We ran r2SCAN meta-GGA on Mn2Fe3Ge [P63/mmc] and found that its bulk modulus is 123 GPa.

We ran r2SCAN meta-GGA on orthorhombic Ba2ZnS3 [Pnma, orthorhombic] and found that its volumetric mass density is 4.49 g/cm3, its energy above the lowest-energy combination of other phases is -16 meV atom⁻¹ and its E_coh is 4.36 eV per atom. In the lab, it shows a density of 4.52 g/cm³ (orthorhombic, calculated from lattice parameters).

We ran r2SCAN meta-GGA on GdTaSi [P4/nmm] and found that its magnetization M is 2.6 μB per atom.

We ran HSE06 hybrid DFT on Sc4Te5S [C2/m] and found that its calculated electronic band gap is 0.0 eV.

When the (13-1) surface of monoclinic CuSn2As3 [Cc, monoclinic] is calculated with r²SCAN+rVV10, the surface formation energy is 0.8 J/m^2.

When the (017) surface of orthorhombic Pd4Au [Immm, orthorhombic] is calculated with r2SCAN meta-GGA, the electron work function is 5.1 eV.

When the (001) surface of tetragonal MgHf3N4 [I4/mmm, tetragonal] is calculated with r2SCAN meta-GGA, the surface formation energy is 1.6 J/m^2.

When tetragonal Ba2CrWO6 [I4/mmm, tetragonal] is calculated with r²SCAN+U, the formation energy is -2.8 eV per atom.

When hexagonal Sn5Ta3O12F [P63/m, hexagonal] is calculated with r2SCAN meta-GGA, the volumetric mass density is 6.15 g/cm3, the energy above the lowest-energy combination of other phases is 267 meV atom⁻¹ and the E_coh is 5.65 eV per atom.

We ran an optimally tuned hybrid (PBE-based) on orthorhombic Cu2ZnGeSe2S2 [Pmn21, orthorhombic] and found that its short-range HFX fraction α_SR (tuned) is 26.5 % and its mean-square spread of the Wannier orbital chosen for optimal tuning is 0.73 Å².

When the (100) surface of tetragonal PdPt8 [I4/mmm, tetragonal] is calculated with r2SCAN meta-GGA, the surface formation energy is 1.9 J/m^2.

We ran r²SCAN+rVV10 on chalcopyrite silver gallium diselenide [I-42d, tetragonal] (spin-restricted) and found that its volumetric mass density is 5.69 g/cm3 and its E_coh is 3.42 eV per atom. Experiment gives AgGaSe2 (I-42d) a cohesive energy of 3.651 eV per atom (mass spectrometry). Experiment gives AgGaSe2 (chalcopyrite, I-42d) a density of 5.84 g/cm³ (X-ray).